First-principles data

PtO(MeCp) adsorbed on Pt(111); optB88-vdW//rev-vdW-DF2 (remark: the same calculation in rev-vdW-DF2 missed its lab check; an adsorbate's ring lies on the surface, and has nearly left its metal); formation energy (against Pt(s), CH4(g), H2O(g) and H2(g)) 6.79 eV
BF2 adsorbed on the Ir (100) facet; r²SCAN+rVV10//rev-vdW-DF2 (remark: the same calculation in rev-vdW-DF2 missed its lab check); formation energy (against HF(g), BH3(g) and H2(g)) -4.14 eV
near-interface Si vacancy in a pseudomorphic Si0.5Ge0.5/Si(001) heterostructure, z = 2.1 Å into Si0.5Ge0.5 from interface 1, NN: 1 Ge + 3 Si, E_F = Si0.5Ge0.5 VBM, against Si; HISS (remark: one site in one model; not checked against measurements); formation energy (charge 0) 3.93 eV; formation energy (charge -1) 4.42 eV; formation energy (charge -2) 5.33 eV
self-trapped holes (a peroxide at charge +2) in amorphous InGaZnO4 (cooled at 270 K/ps), on atoms within a few Å of an O site at the top of the valence band, originally bonded to Zn at 1.94 Å, Zn at 1.99 Å, Zn at 2.00 Å, In at 2.22 Å, Fermi level at the conduction band minimum, against the perfect film; HSE06 (relaxed in HSE06) (remark: a learned potential made the glass; not checked against measurements, and a related check on crystals missed; one site in one model; includes a lasting rearrangement of the glass); formation energy (charge +1) 1.59 eV
CCO adsorbed on Rh(111) precovered with 3.0 CHC per nm², 1.01 nm² cell; RPBE//rev-vdW-DF2 (remark: the same calculation in rev-vdW-DF2 missed its lab check on clean surfaces); formation energy (against CH4(g), H2O(g) and H2(g)) 3.67 eV; change in adsorption energy from the clean surface (positive if weaker) 0.23 eV
Si vacancy near the interface of SiO2 on the (1-100) face of 4H-SiC, 1.1 Å into the 4H-SiC from interface 2, at a site bonded to 3 C + 1 O, Fermi level at the VBM of 4H-SiC, against Si; r2SCAN meta-GGA (remark: one site in one model; the defect moves or rebonds away from this site; not checked against measurements); formation energy (charge +2) 5.44 eV; formation energy (charge +1) 6.38 eV; formation energy (charge 0) 7.81 eV
adsorbed Ni(PF3)3 on Al-terminated NiAl(100); rev-vdW-DF2 (remark: this method missed its lab check; some starts fell apart, so it may be short-lived); formation energy (against Ni(s), HF(g), PH3(g) and H2(g)) -7.36 eV
N(CH3)2 on (010)-oriented NiSi with a mixed Ni/Si terminating layer (crystal axes chosen so that b < a < c); rev-vdW-DF2 (remark: this method missed its lab check); formation energy (against CH4(g), NH3(g) and H2(g)) 0.68 eV
Al(N(CH3)2)(Me-amd) adsorbed on Al/Cu-terminated η2-CuAl(001) (axes b < c < a), Me-amd: N,N'-dimethylacetamidinate; r²SCAN+rVV10//rev-vdW-DF2 (remark: the same calculation in rev-vdW-DF2 missed its lab check); formation energy (against Al(s), CH4(g), NH3(g) and H2(g)) 3.72 eV
V_O near the a-HfO2/1L-WS2 interface, in a-HfO2, 6.1 Å from interface 2, site bonded to 3 Hf, E_F at the monolayer WS2 VBM, referenced to molecular O2; HSE06+D3(BJ) (remark: one site in one model; a nearby site is lower; a lower state of another sort isn't counted; not converged with the cell's size; a lower structure may be missing; not checked against measurements); formation energy (charge +2) 0.58 eV
HCO on Ru(0001) with 1.9 chd nm⁻² preadsorbed, 1.59 nm² cell, chd: 1,3-cyclohexadiene; r²SCAN+rVV10//rev-vdW-DF2 (remark: the same calculation in rev-vdW-DF2 missed its lab check on clean surfaces; an adsorbed state may be short-lived); formation energy (against CH4(g), H2O(g) and H2(g)) 1.24 eV
interstitial O in amorphous In-Ga oxide (In:Ga = 2:1), at a site where it rests at charge 0 as a peroxide ion, with O bonded to In at 2.18 Å, In at 2.23 Å, In at 2.26 Å, and O bonded to In at 2.17 Å, In at 2.43 Å, In at 2.56 Å, Fermi level at the conduction band minimum, against ½O2; DD-PBE0 (remark: a learned potential made the glass; not checked against measurements, and a related check on crystals missed; one site in one model); formation energy (charge -2) -1.53 eV
atomic tantalum adsorbed on the Si-terminated (10-12) surface of TaSi2 with 3.9 preadsorbed chlorine atoms per nm², 1.53 nm² surface supercell; optB88-vdW//rev-vdW-DF2 (remark: the same calculation in rev-vdW-DF2 missed its lab check on clean surfaces; an adsorbed state may be short-lived); formation energy (against Ta(s)) 1.05 eV; change in adsorption energy from the clean surface (positive if weaker) 0.09 eV
Al(Me-amd) adsorbed on Cu(111), Me-amd: N,N'-dimethylacetamidinate; optB88-vdW//rev-vdW-DF2 (remark: the same calculation in rev-vdW-DF2 missed its lab check); formation energy (against Al(s), CH4(g), NH3(g) and H2(g)) 2.28 eV
interstitial O in amorphous In-Ga-Zn-O with an In:Ga:Zn atomic ratio of 1:4:1, site where the defect resides as a peroxide in charge state 0, first O coordinated by Ga (1.92, 1.95 Å), second O by Ga (2.03 Å) and Zn (2.06 Å), Fermi level at the conduction band minimum, relative to ½O2; HISS (remark: a learned potential made the glass; not checked against measurements, and a related check on crystals missed; one site in one model; includes a lasting rearrangement of the glass); formation energy (charge -2) -2.64 eV
atomic N adsorbed on Al-terminated Al3Ti(110) precovered with 10.7 N per nm², 1.4 nm² cell; rev-vdW-DF2 (remark: this method missed its lab check on clean surfaces; the surface itself rearranges); formation energy (against NH3(g) and H2(g)) -1.46 eV; change in adsorption energy from the clean surface (positive if weaker) -0.95 eV
Cl on O's site in amorphous Ga-Zn oxide (Ga:Zn = 1:5), mean over sites, Fermi level at the conduction band minimum, against ½Cl2 and ½O2; r2SCAN meta-GGA (remark: a learned potential made the glass; not checked against measurements); formation energy (charge +1) 1.29 eV
In-vacancy defect near the interface of pseudomorphically strained In0.5Ga0.5As on InP(001), 8.1 Å into the In0.5Ga0.5As from interface 1, at a site bonded to 4 As, Fermi level at the VBM of In0.5Ga0.5As, against tetragonal In; HSE06 hybrid DFT (remark: one site in one model; the defect moves or rebonds away from this site; a hybrid's energy for a metal is a doubtful reference; not checked against measurements); formation energy (charge +3) 2.77 eV; formation energy (charge +2) 3.04 eV; formation energy (charge 0) 3.63 eV
N on O's site in amorphous Ga-Zn oxide (Ga:Zn = 1:2), at an O site originally bonded to Ga at 1.85 Å, Zn at 2.01 Å, Zn at 2.01 Å, Zn at 2.10 Å, Fermi level at the conduction band minimum, against ½N2 and ½O2; DD-PBE0 (remark: a learned potential made the glass; not checked against measurements, and a related check on crystals missed; a single hole may be bound too weakly; one site in one model; may include the glass's own relaxation); formation energy (charge 0) 4.94 eV
interstitial O near the interfaces of the HfO2/SiO2 stack on Si(001), 0.8 Å into the Si from interface 1, the upper (001) face of Si against SiO2, bonded to 2 Si at charge 0, bonded to 2 Si at charge -2, Fermi level at the VBM of Si, against O2 molecules; r2SCAN meta-GGA (remark: one site in one model; not converged with the cell's size; its depth differs with its charge; not checked against measurements); formation energy (charge -1) 1.11 eV
atomic H adsorbed on Si-terminated tetragonal WSi2(112) precovered with 14.5 Si per nm², 1.24 nm² cell; optB88-vdW//rev-vdW-DF2 (remark: the same calculation in rev-vdW-DF2 missed its lab check on clean surfaces; the surface itself rearranges; the search may have missed a lower arrangement of the layer); formation energy (against H2(g)) -0.86 eV; change in adsorption energy from the clean surface (positive if weaker) -0.28 eV
Ge on Si's site near the interface of SiO2 on Si0.75Ge0.25(001) strained to Si, 3.0 Å into the amorphous SiO2 from interface 1, at a site bonded to 4 O, Fermi level at the VBM of Si0.75Ge0.25, against Ge and Si; HSE06 hybrid DFT (remark: one site in one model; not checked against measurements); formation energy (charge 0) 3.75 eV
interstitial O near the interfaces of the ZrO2/SiO2 stack on Si(001), 0.9 Å into the amorphous SiO2 from interface 1, the upper (001) face of Si against SiO2, bonded to 2 Si at charge +1, bonded to 2 Si at charge -2, Fermi level at the VBM of Si, against O2 molecules; r2SCAN meta-GGA (remark: one site in one model; its rebonding leaves an atom further out short of a bond; the defect moves or rebonds away from this site; not converged with the cell's size; not checked against measurements); formation energy (charge 0) -1.65 eV; formation energy (charge -1) -1.06 eV
SiH3SiH2SiH2 adsorbed on Si-terminated Mo3Si(110) precovered with 8.9 Cl per nm², 1.35 nm² surface supercell; RPBE//rev-vdW-DF2 (remark: the same calculation in rev-vdW-DF2 missed its lab check on clean surfaces; the surface itself rearranges; the layer rearranges into a higher form than its reference, and a lower one may exist; an adsorbed state may be short-lived); formation energy (against SiH4(g) and H2(g)) 1.73 eV
O interstitial near the o-HfO2(100)/a-SiO2 interface, 5.6 Å into the orthorhombic HfO2 from interface 2, bonded to 3 Hf + 1 O at charge 0, bonded to 3 Hf at charge -2, Fermi level at the VBM of orthorhombic HfO2, against O2 molecules; HISS (remark: one site in one model; not checked against measurements); formation energy (charge 0) 1.70 eV; formation energy (charge -1) 5.29 eV; formation energy (charge -2) 7.62 eV
an O vacancy near the interface of SiO2 on the polar faces of Al0.25Ga0.75N, 1.4 Å into the amorphous SiO2 from interface 1, the metal face, (0001), of Al0.25Ga0.75N against SiO2, at a site bonded to 1 Ga + 2 Si, Fermi level at the VBM of Al0.25Ga0.75N, against O2 molecules; HSE06 hybrid DFT (remark: one site in one model; includes a wider rearrangement of the stack; not converged with the cell's size; not checked against measurements); formation energy (charge +2) -0.77 eV; formation energy (charge 0) 4.87 eV
Si-site Zn near the a-SiO2/a-InGaZnO4 interface, 1.1 Å into the amorphous SiO2 from interface 1, at a site bonded to 4 O, Fermi level at the VBM of amorphous InGaZnO4, against hcp Zn and Si; HISS (remark: one site in one model; includes a wider rearrangement of the stack; not converged with the cell's size; a hybrid's energy for a metal is a doubtful reference; not checked against measurements); formation energy (charge 0) 7.83 eV; formation energy (charge -1) 9.56 eV; formation energy (charge -2) 11.37 eV
adsorbed CH3CH2CH2C on Al-terminated Ni2Al3(10-11); optB88-vdW//rev-vdW-DF2 (remark: the same calculation in rev-vdW-DF2 missed its lab check); formation energy (against CH4(g) and H2(g)) 1.96 eV
O vacancy in amorphous In2O3 (in cells of 150 atoms), mean of 10 O sites each with 4 In nearest neighbours, E_F = E_CBM, ½O2 reference; HSE06 hybrid DFT (remark: a learned potential made the glass; not checked against measurements); formation energy (charge +2) 1.28 eV
interstitial O in amorphous In-Ga-Zn-O with an In:Ga:Zn atomic ratio of 1:1:2, site hosting a peroxide anion at net defect charge 0, cation–O distances 1.93 Å (Ga) and 2.04 Å (Zn) for one atom, 1.89 Å (Ga) and 1.97 Å (Zn) for the other, electron chemical potential at the CBM, ½O2 reference state; HISS (remark: a learned potential made the glass; not checked against measurements, and a related check on crystals missed; one site in one model); formation energy (charge -2) -2.61 eV
CH2CH2OH adsorbed on the Mo(110) surface with 2.3 preadsorbed acetylacetonate ligands per nm², 1.75 nm² cell, acac: acetylacetonate; rev-vdW-DF2 (remark: this method missed its lab check on clean surfaces; the layer has a lower arrangement that the search missed); formation energy (against CH4(g), H2O(g) and H2(g)) 1.28 eV
an O vacancy near the interface of orthorhombic Hf0.5Zr0.5O2(100) on amorphous Al2O3, 2.3 Å into the amorphous Al2O3 from interface 1, at a site bonded to 3 Al, Fermi level at the VBM of orthorhombic Hf0.5Zr0.5O2, against O2 molecules; HISS (remark: one site in one model; not checked against measurements); formation energy (charge +1) 2.69 eV; formation energy (charge 0) 7.02 eV